Au3Cu(100) (I4/mmm), 7.9 Å film by HSE12s → work function Φ 4.63 eV
ordered Ta0.5Nb2.5Ir (P-4m2), substitutional hafnium impurity at the niobium site (site 2 of 2), 1 in 20 by hybrid DFT (HSE06) → N(E) within ~0.4 eV of EF 0.436 states/eV per atom
titanium diselenide (R-3m), atomically thin sheet, 3 layers by HSE06+D3(BJ) → N(E) within ~0.2 eV of EF 0.109 states/eV per atom
PSr2 (R-3m) by DFT (PBEsol) → heat of formation -0.86 eV/atom
NiTi2Zn5 (I4/mmm), neutral antisite nickel on the titanium sublattice, 32-atom cell by DFT-LDA → N(E) within ~0.4 eV of EF 0.674 states/eV per atom, total spin magnetic moment of the cell 0.000 μ_B, max. atomic spin moment ms 0.000 μ_B
Fe3Pt2Si2 (C2/m) by DFT (r2SCAN) → net spin moment 1.12 Bohr magnetons per atom
BPt2 (P63/mmc), substitutional gold impurity at the platinum site, 1 in 16 by MACE-MPA-0 (machine-learned potential) → substitutional energy 0.66 eV
Bi3Mn2 (R-3c) by DFT (r2SCAN) → net spin moment 1.42 Bohr magnetons per atom
BeS2Zn(010) (Pmc21), 6.3 Å film by hybrid DFT (HSE06) → theoretical direct band gap 4.301 eV
LaPtBN (P4/nmm) by PET-OMAD-S (machine-learned potential) → c44 29.83 GPa, Poisson's ratio (Voigt–Reuss–Hill average) 0.324, speed of sound (longitudinal, polycrystalline) 4.796 km s⁻¹, transverse wave speed cT in a polycrystalline solid 2.445 km s⁻¹, Debye temperature derived from elastic moduli 335.7 K
MgFeRhPt (F-43m) by DFT (r2SCAN) → a 6.113 Å, mass density 10.99 g/cm^3, average nearest-neighbor distance 2.647 Å, minimum nearest-neighbour distance 2.647 Å
Al2CNTa4 (P-3m1) by DFT (PBEsol) → N(E) within ~0.4 eV of EF 0.311 states/eV per atom
AsBr5Cs2 (I4mm), neutral vacant bromine site (site 2 of 2), 32-atom cell, from the pure elements by hybrid DFT (HSE06) (remark: doubtful: it includes the strain energy of another functional's geometry) → E_f 1.52 eV
Mg5Pt3 (P-1), neutral vacant magnesium site (site 2 of 3), 32-atom cell by DFT (PBEsol) → average outward relaxation of the first-neighbor shell around the defect -0.003 Å, largest atomic shift in the host crystal 0.521 Å
Hg3S4Te4Zn5 (Pm), substitutional antimony impurity at the tellurium site (site 4 of 4), 1 in 8 by DFT (r2SCAN) → a 7.329 Å, lattice parameter b 4.126 Å, cell length c 13.98 Å, ⟨d⟩ from the doped site to its 4 NNs 2.562 Å, relative change in volume per atom -0.531 %
CuSiO3 (Pmma), Li substituting for Si, 25% Li by PBEsol+DMFT (remark: not the ground state) → highest long-lived on-site d-electron moment in the paramagnetic (PM) phase 1.003 μ_B, maximum short-time (τ = 0) d-shell moment 1.157 μ_B